{"formula": "parallel-aligned GaSe homobilayer halfway along the AbbA BccB to AbbA CaaC switching pathway", "case": "under a normal load of 8 GPa, stacking sequence read from the bottom, uppercase = anion", "xc": "optB86b-vdW", "remark": "not checked against measurements; sensitive to the choice of valence shells", "energy or enthalpy relative to AbbA BccB stacking [meV per unit cell]": 84.74, "interlayer spacing d (between the facing atomic planes) [Å]": 2.658}